First-principles data

- orthorhombic CoNi₄ in Immm, orthorhombic: SOGGA formation energy 0.00 eV/atom
- rhombohedral Sc₄Au₃In in R3̄m, rhombohedral: HSE formation energy -0.77 eV/atom
- VTaP2 in P-3m1: r²SCAN formation energy -0.90 eV/atom
- Ag5AuIn2 in I4/mmm: HSE (remark: doubtful: it includes the strain energy of another functional's geometry) formation energy -0.09 eV/atom
- tetragonal Fe₂P in I4/mcm, tetragonal: SevenNet-l3i5 (machine-learned potential) formation energy -0.42 eV/atom [measured: Fe2P (P-62m): formation enthalpy -39 kcal/mol (298 K)]
- VMoSe4 in P-6m2: rVV10 formation energy -0.61 eV/atom
- cubic V₆RhSi in Pm3̄, cubic: PET-OMat-S (machine-learned potential) formation energy -0.40 eV/atom
- tetragonal Mn₂AlSi in I4mm, tetragonal: r²SCAN formation energy -0.04 eV/atom